First-principles data

* unimolecular decomposition WH2Cl2⁻ → Cl + WH2Cl⁻ in vacuum: ωB97M-V//ωB97X-D3(BJ) (remark: not checked against measurements) fragmentation energy at 0 K 4.76 eV
* sulfur at the coincidence-lattice interface of rhodium (111) with the tantalum-terminated (0001) face of WC-type TaN, Γ = 1/1.00 atoms/nm², 16:13 interface supercell, twisted by 13.9°, TaN lattice strained 1.5% and 1.5%: GGA-PBEsol (remark: the same calculation in r2SCAN missed its lab check; an idealized interface, with no sites tried inside the TaN; the conductor would break within itself first) ΔW_sep per solute atom (Rice-Wang), solute on the Rh fracture surface, negative for embrittlement -2.71 eV
* alpha-quartz SiO2 (space group P3221), F on O's site next to F on O's site, charge +1, spin 1/2, about C1 symmetry, nucleus: Si with 3 O at 1.59 to 1.60 Å, with the most spin: HSE06 (remark: this charge is never the stable one) spin density integrated over the atom's Voronoi cell 0.405 electrons, spin-up minus spin-down s occupation in the atom's PAW sphere 0.057 electrons, Np↑ − Np↓ in the atom's PAW sphere 0.097 electrons, d-orbital spin population in the atom's PAW sphere 0.028 electrons
* Langmuir–Hinshelwood reaction IrCl3* + SiH3* → IrCl2* + SiH3Cl* on the Si termination of IrSi(011) (axis convention b < a < c): optB88-vdW//rev-vdW-DF2 (remark: the same calculation in rev-vdW-DF2 missed its lab check; a bond is so stretched that an adsorbate may be little more than its pieces; the path may rise further; the path may not begin at the reactant's pose; only an estimate, as no saddle converged; the top lies below the separated reactants or products) reaction barrier referenced to the separately adsorbed reactants -0.02 eV
* a-Si3N4 slab terminated by NH2 (4.3 nm⁻²) and NH (4.3 nm⁻²), reaction N-H* + Ru(EtCp)2 → N-Ru(EtCp)* + EtCpH (Ru(EtCp)2 = bis(ethylcyclopentadienyl)ruthenium) at a full inhibitor layer of acetic acid (bound by AcOH + NH2* → C2H3O2* + NH3; 4.3 per nm²), less one molecule per cell,, 1.16 nm² of surface per supercell: HSE06-D3(BJ)//r²SCAN+rVV10 (remark: not checked against measurements; its edge-sharing tetrahedra may be unusually reactive; one patch of a glass that a learned potential made; the slab has a lower form) E(adsorbed products) − E(separated reactants) 1.51 eV
* initially bare TiN(100), then modified (N replaced by O: 2.8 per nm²), recoil ejection of O from the surface, O recoil perpendicular to and away from the surface, site 0.14 Å below the outermost atom, 5 O–Ti surface bonds, cell area 0.71 nm², 0 K: r²SCAN molecular dynamics (remark: not checked against measurements) threshold recoil energy Eth 9.05 eV, threshold recoil energy as a multiple of the removal energy without relaxation 1.12
* interstitial H near the Si(111)/SiO2 interface, 9.0 Å from interface 2 into the Si, q = +1: bonded to 2 Si, q = -1: bonded to 1 Si: HISS (remark: one site in one model; the same calculation in HSE06 missed its lab check) Hubbard U of the defect level, U_eff, with q = 0 as the middle charge state -0.33 eV
* amorphous InGaZnO4 surface with OH at an areal density of 6.9 nm⁻², C atom (bonded to 3 F and C; one of 2 alike) of intact adsorbed hexafluoroacetylacetone (enol), adsorbed at a surface density of 0.86 × 10¹⁴ per cm²: PBEsol ΔSCF on r²SCAN+rVV10 geometries (remark: its lab check passed, but had no case like this; one small patch, and a learned potential made the glass; the surface is metastable, as it has a lower form; at best metastable, as a reacted form is lower; a bond of the surface opens) C 1s BE (vs. E_vac of the adsorbate-free surface, one-point calibration to experiment) 297.00 eV
* pristine Cu(111), reaction 2 CH3SO3* → C2H6SO3* + SO3* at a full inhibitor layer of methanesulfonic acid (bound by MeSO3H → CH3SO3* + ½ H2; 5.4 per nm²), 1.48 nm² of surface per supercell: transition-state theory on rev-vdW-DF2//r²SCAN+rVV10 (remark: r2SCAN+rVV10 missed its lab check on layers' densities and losses; faster ways of decomposing weren't searched; other bonds change too; the product can fall back, so it assumes a further step that takes 1 s; the products may lie far above their lowest places; with estimated vibrations) log₁₀ of the net reaction rate per surface site (s⁻¹) at 150 °C, side reactions ignored -10.7, log₁₀ of the net reaction rate per surface site (s⁻¹) at 250 °C, side reactions ignored -8.6, log₁₀ of the net reaction rate per surface site (s⁻¹) at 350 °C, side reactions ignored -7.2, log₁₀ of the net reaction rate per surface site (s⁻¹) at 450 °C, side reactions ignored -6.2
* Ca3 Hg2 (space group P4/mbm), structure optimized with r2SCAN: r²SCAN average carrier speed at the Fermi level 5.49 ×10⁵ m/s
* gas-phase ion-pair formation e⁻ + Pt(MeCp)Me2 → PtMe2⁺ + MeCp⁻ + e⁻: B2GP-PLYP-D3(BJ)//ωB97X-D3(BJ) (remark: not checked against measurements) thermochemical threshold Eth(0 K) 9.18 eV
* reaction Co(tmeda)(C2H5)Cl* → Co(tmeda)Cl* + C2H5* on Al/Co-terminated CoAl(110), tmeda: tetramethylethylenediamine: harmonic transition-state theory on rev-vdW-DF2 (remark: this method missed its lab check on barriers; the program warned about an electronic state; a lower path, on which other bonds change too, may exist; no saddle, as the path falls straight to the products) log10 of the forward rate constant in s⁻¹ at 200 °C 9.1, log10 of the forward rate constant in s⁻¹ at 300 °C 9.9, log10 of the forward rate constant in s⁻¹ at 400 °C 10.4